At the HISS level, Cu4Ge4Y3 (space group Immm) shows a density of states N(E) averaged over approximately EF ± 0.4 eV of 0.165 states/eV per atom.

According to r²SCAN, hexagonal lithium peroxide (space group P6_3/mmc) (+0.75% uniaxial strain along [1-100]) has a CBM effective mass of 0.93 mₑ.